First-principles data

We ran RPBE+D3 on the GaInNSb (11-20) surface in No. 156 (3.9 Å film) and found that its computed band gap Eg is 1.57 eV.
We ran r2SCAN meta-GGA on the ilmenite-type cobalt titanate (0001) surface (9.3 Å film) and found that its computed band gap Eg is 1.06 eV. In the lab, bulk CoTiO3 (R-3) shows a band gap of 2.25 eV.